First-principles data

compound  space group  case  theory  theoretical band gap [eV]  measured
Ge1 O2  I4$_{1}$/amd  -  HSE  4.3  Ge1 O2 (rutile, P42/mnm): optical gap = 5.35 eV (direct-allowed transition)
RuTi2C2N  P-3m1  on the lattice of HfTi2C2N  r²SCAN  0.0  -